With r2SCAN+rVV10, we obtain for a shorted capacitor of wurtzite Al0.67Sc0.33N (0001) between Pt(111) electrodes (8 cation planes thick, ordered alloy with zigzag chains of the rarer cation, fcc Pt strained to fit the film, abrupt single-domain model, with Nb in place of the metal of the electrode's first plane at its top interface, polarized away from the top interface, at the interface that the polarization points away from) (remark: not checked against measurements; an electrode reconstructed) a surface density of contacts between the film's Sc and the electrode's Nb of 14.5 per nm², a shortest distance from a film scandium atom to an electrode niobium atom of 2.78 Å and an average Sc(film)–Nb(electrode) contact distance of 3.26 Å.